* VCoSiGe (P21/m), 2 + 2 superlattice: r²SCAN Ge–neighbour distance averaged over the 4 closest atoms 2.441 Å, Si–neighbour distance averaged over the 4 closest atoms 2.367 Å
* chalcopyrite CuGaTe2 (I-42d): PBEsol conduction-band effective mass 0.04 mₑ
* Cu₃Ir₂Ru₃ (P6̄m2), 1 + 1 superlattice: PBEsol volume 13 Å³ per atom
* Cu₆Mg₄PdPt (R3̄m), 1 + 1 superlattice: MACE-MPA-0 (machine-learned potential) K_0 100 GPa
* MoSe₄Zr (Cm): HSE06+D3(BJ) (remark: doubtful: it includes the strain energy of another functional's geometry) E_f -0.9 eV atom⁻¹
* ordered Zr₀.₅Ti₀.₅Pd₂ (Cmmm): MACE-MPA-0 (machine-learned potential) E_f -0.7 eV atom⁻¹
* ordered In₀.₅Ga₀.₅P₀.₅As₀.₂₅Sb₀.₂₅ (C2), 3 + 3 superlattice: TASK calculated band gap 1.2 eV
* ordered NaCuBr₀.₅Cl₀.₅I (P3m1), 2 + 2 superlattice: r2SCAN+D4 conduction-band effective mass 0.29 mₑ
* ordered AlAs₀.₅P₀.₅ (P3̄m1), 2 + 2 superlattice: r²SCAN calculated band gap 0.0 eV
* Ru₃Ta₄W (P4/mmm): PBEsol K_0 271 GPa
* GeSiY (P6/mmm), 3 + 3 superlattice: PBEsol volume 20 Å³ per atom
* InBiTeSe (P3m1), 3 + 3 superlattice: PET-OMAD-S+D3(BJ) (machine-learned potential) K_0 45 GPa